DFT results

compound	symmetry	case	functional	remark	result
orthorhombic antipolar HfO$_2$ (space group No. 61, Pbca) containing yttrium on 6.25% of its cation sites and charge-balancing oxygen vacancies on 1.56% of its O sites	-	clamped to the polar phase's (111) plane at +1% biaxial strain, in its own lowest orientation, one quasi-random Hf30Y2O63 cell	HSE06 on r2SCAN+rVV10 geometries	not checked against measurements	HOMO energy relative to the polar Pca2_1 film, anion-aligned -0.11 eV; conduction band edge relative to that of the polar Pca21 film, with levels aligned at the anions 0.46 eV
TaN	P-62m	Li migration by the interstitial mechanism	DFT-r2SCAN	-	Q$_B$(Li, TS) from Bader charge analysis 0.76 e; transition-state lithium magnetic moment 0 Bohr magnetons; V$_{rel}$ (saddle point) 8.0 Å3; minimum Li-N distance at the transition state 1.76 Å; minimum Li-Ta distance at the transition state 2.04 Å
elementary step SiH$_4$(ads) + I(ads) → SiH$_3$(ads) + HI(ads) on the Si-terminated (110) surface of Mo$_5$Si$_3$	-	-	harmonic transition-state theory on RPBE//rev-vdW-DF2	the barrier may be too low, as DFT didn't follow the whole path; a much lower path may exist	log10(k$_f$/s⁻¹) at 200 °C, per site at unit coverages -8.7; log10(k$_f$/s⁻¹) at 300 °C, per site at unit coverages -4.7; log10(k$_f$/s⁻¹) at 400 °C, per site at unit coverages -1.9; log10 of the reverse rate constant in s⁻¹ at 300 °C, per site at unit coverages 6.0
O vacancy with added H near the interface of orthorhombic Hf$_{0.5}$Zr$_{0.5}$O$_2$(100) on amorphous SiO$_2$	-	1.8 Å into the orthorhombic Hf0.5Zr0.5O2 from interface 1	DFT-HSE06	one site in one model; a metastable level; the passivant doesn't stay bonded at the defect; a nearby site is lower; a lower state of another sort isn't counted; includes a wider rearrangement of the stack; its depth differs with its charge; this method missed its lab check	trap level E$_t$(+3/+2) referenced to E$_V$ of orthorhombic Hf$_{0.5}$Zr$_{0.5}$O$_2$ 4.36 eV
amorphous oxide with a metal composition of In:Ga:Zn = 1:3:2	-	Ga atom (bonded to 5 O; to 4 O without the defect; 3.33 Å from the defect) at an O vacancy (charge 0; the missing O was bonded to 1 In and 2 Ga; nearest metals Ga at 1.8 Å, In at 1.8 Å, Ga at 2.8 Å, Ga at 3.3 Å and Zn at 3.3 Å)	LAK on r2SCAN geometries	such values missed their lab check; a learned potential made the glass	⁷¹Ga C_Q -12.2 MHz
Ga on Si's site near the interface of Si3N4 on the polar faces of GaN	-	5.0 Å into the amorphous Si3N4 from interface 2, the N face, (000-1), of GaN against Si3N4, at a site bonded to 4 N	TASK	one site in one model; involves a charge at which the stack's own anions bond to each other; the same calculation in HSE06 missed its lab check	thermodynamic charge transition level ε(+1/0) referenced to the GaN valence band maximum 0.96 eV
4H-SiC	-	(Ge$_{Si}$–Mg$_{Si}$) defect complex, on the hexagonal site of Si and the quasi-cubic site of Si, net spin 2 μB at charge 0 and 1 μB at charge -1	HISS	the pair isn't bound at some charges; from an extrapolated curve; such barriers missed their lab check, and real ones can be far lower	hole capture barrier E$_b$ (classical, CCD, initial charge state q = -1) 0.19 eV
Al2 Pt1	Fm$\bar{3}$m, cubic	vacancy-mediated Bi diffusion, on Al's site, paired with a vacancy of Al	optB86b-vdW on r2SCAN geometries	not checked against measurements	solute–vacancy binding energy (positive = attractive) 0.50 eV
the reaction Si3H8* → SiH3SiHSiH3* + H* on Si-terminated IrSi(011) (axes b < a < c) precovered with 8.9 Cl per nm²	-	1.57 nm² cell	rev-vdW-DF2	this method missed its lab check on clean surfaces' barriers; the layer rearranges into a higher form than its reference, and a lower one may exist	reverse activation barrier from the separately adsorbed products 1.49 eV
Ru1 Si1	Pm$\bar{3}$m, cubic	in compression along [110], other stresses relaxed	DFT-r2SCAN	run without spin, though a magnetic state lies lower at the highest stress; past the first instability in r2SCAN	ΔV/V$_0$ at a compressive strain of 10% -2.1 %; ΔV/V$_0$ at a compressive strain of 12% -1.9 %; ΔV/V$_0$ at a compressive strain of 12.9% -1.6 %; ΔV/V$_0$ at a compressive strain of 14% -1.3 %; ΔV/V$_0$ at a compressive strain of 16% -0.2 %
adsorbate-free anatase TiO$_2$(101)	-	ordered monolayer of the carboxylic acid C7H5F9O2 (R-COOH → RCOO* + H*, R = 1H,1H,2H,2H-perfluorohexyl, H* on a surface anion)	BEEF-vdW on rev-vdW-DF2 geometries	this kind of calculation missed its lab check	grafting density giving the lowest per-molecule energy (of 2.07, 2.58 and 3.45) 2.58 molecules/nm²
Si3Ge (P-4m2) with Ti on 6.25% of the Ge sites (7.5×10²⁰ cm⁻³)	-	ordered alloy, periodic array of neutral dopants, at the undoped r2SCAN lattice, no spin-orbit coupling	HSE06 on r2SCAN geometries	not checked against measurements	doped-to-undoped conduction band velocity ratio at the filling level for one electron per dopant, corrected for supercell band folding 0.78; fraction of spectral weight remaining in the unfolded conduction band at the one-electron-per-dopant filling level 55 %; Ti-derived fraction of the conduction band (CB) at the nominal Fermi level for one electron per impurity 44 %; wavefunction weight of the undoped conduction band on the replaced atom, at the nominal Fermi level for one electron per impurity atom 1.7 %